First-principles data

indium gallium oxide (amorphous, 1 In per 5 Ga), Ga atom (neighbours O at 1.82, 1.84 and 1.87 Å; H at 1.58 Å; nearest metal Ga at 3.02 Å; 1.58 Å from the defect) at an O vacancy holding one H (charge +1; as H on metal; the missing O was bonded to 3 Ga; nearest metals Ga at 1.5 Å, Ga at 1.9 Å, Ga at 3.4 Å, Ga at 3.6 Å and Ga at 3.6 Å); LAK on r2SCAN geometries (remark: such values missed their lab check; a learned potential made the glass; includes a lasting rearrangement of the glass); C_Q(⁷¹Ga) -15.6 MHz; quadrupolar asymmetry parameter η_Q 0.64
gallium zinc oxide (amorphous, 5 Ga per 1 Zn), Ga atom (neighbours O at 1.78, 1.79 and 1.83 Å; H at 1.70 Å; nearest metal Ga at 2.90 Å; 1.7 Å from the defect) at an O vacancy holding one H (charge +1; as H on metal; the missing O was bonded to 2 Ga and 1 Zn; nearest metals Ga at 2.0 Å, Ga at 2.0 Å, Zn at 2.6 Å, Ga at 3.1 Å and Ga at 3.3 Å); LAK on r2SCAN geometries (remark: such values missed their lab check; a learned potential made the glass); C_Q(⁷¹Ga) 23.6 MHz; quadrupolar asymmetry parameter η_Q 0.20
amorphous InGaZnO_x (In/Ga/Zn molar ratio 1/4/1), Ga atom (bonded to 5 O at 1.81 to 2.17 Å), defect-free, melt-quenched sample 4; HSE06 on r2SCAN geometries (remark: such values missed their lab check; a learned potential made the glass); C_Q(⁷¹Ga) 12.8 MHz
indium gallium oxide (amorphous, 1 In per 2 Ga), Ga atom (bonded to 5 O; 3.94 Å from the defect) at an O vacancy (charge 0; the missing O was bonded to 3 Ga; nearest metals Ga at 1.6 Å, Ga at 2.0 Å, Ga at 2.1 Å, In at 3.3 Å and Ga at 3.4 Å); LAK on r2SCAN geometries (remark: such values missed their lab check; a learned potential made the glass; includes a lasting rearrangement of the glass); C_Q(⁷¹Ga) -23.9 MHz
amorphous Ga-Zn oxide (Ga:Zn = 2:1), Ga atom (neighbours O at 1.80, 1.83 and 1.91 Å; H at 1.68 Å; nearest metal Ga at 2.71 Å; 1.68 Å from the defect) at an O vacancy holding one H (charge +1; as H on metal; the missing O was bonded to 3 Ga; nearest metals Ga at 1.6 Å, Ga at 2.2 Å, Ga at 2.7 Å, Zn at 3.2 Å and Ga at 3.5 Å); LAK on r2SCAN geometries (remark: such values missed their lab check; a learned potential made the glass; the sign means little, as η is near 1); C_Q(⁷¹Ga) -17.8 MHz; quadrupolar asymmetry parameter η_Q 0.98